First-principles data

DFT-PBEsol gives the band of the O-H stretch of hydrogen-bonded OH bonded to Si (one mode per cell) at the reacting site after the step O-H* + O-SiH3* → (O)2SiH2* + H2 (earlier: SiH3(NiPr2) binds at O-H and loses NiPr2 as HNiPr2) on a-SiO₂ (4.1 OH/nm²) (1.5 nm² cell) (remark: not checked against measurements; one small patch, and a learned potential made the glass; the product may have lower forms; rough, from few k-points) an IR intensity per cell summed over both in-plane directions of 1100 km/mol.
DFT-PBEsol predicts that the band of the C-C stretch of CH3 bonded to C (mixed with the wag of CH2 bonded to C and Si; one mode per cell) at the reacting site after the step N-H* + Si(nPr)Cl3 → N-Si(nPr)Cl2* + HCl on β-Si3N4(0001) with 6.0 NH2 and 6.0 NH per nm² (1.5 nm² cell) (remark: not checked against measurements; the product may have lower forms; rough, from few k-points) has an IR intensity per cell summed over both in-plane directions of 13 km/mol.
DFT-PBEsol predicts that the band of the scissor of SiH2 bonded to two Si (one mode per cell) at the reacting site before the step H* + H* → H2(g) (with one atom from each of two neighbouring top atoms that aren't dimerised (SiH-H and GeH-H); each site atom also has an outer H) on H-covered Si(001)-2×1 (2.4 nm² cell) (remark: not checked against measurements) has an infrared band strength per cell for out-of-plane polarisation of 12 km/mol.
DFT-PBEsol gives the band of the bend of OH bonded to Ge (4 modes per cell) at the reacting site before the step O-H* + HfCl4 → O-HfCl3* + HCl on OH/H-terminated Ge(100)-(2×1) (one of each per dimer, all OH on the same side of the dimer row) (1.3 nm² cell) (remark: not checked against measurements; rough, from few k-points) an IR intensity per cell summed over both in-plane directions of 930 km/mol.
rev-vdW-DF2 predicts that the band of the Mo-O stretch of O bonded to Al and Mo (mixed with the bend of OH bonded to two Al; one mode per cell) at the reacting site after the step O-H* + MoCl5 → O-MoCl4* + HCl on hydroxyl-covered (0001) face of alpha-Al₂O₃ with 15.3 bridged OH groups/nm² (1.4 nm² cell) (remark: not checked against measurements; the product may have lower forms) has an infrared band strength per cell for out-of-plane polarisation of 110 km/mol.
DFT-PBEsol predicts that the band of the O-H stretch of hydrogen-bonded OH bonded to two Hf (one mode per cell) at the reacting site after the step O-H* + SiMe3(NMe2) → O-SiMe3* + HNMe2 on hydroxylated m-HfO₂(1̄11) surface (OH coverage: 2.3 nm⁻² terminal, 2.3 nm⁻² bridging) (1.3 nm² cell) (remark: not checked against measurements; the product may have lower forms; rough, from few k-points) has an IR intensity per cell summed over both in-plane directions of 2300 km/mol.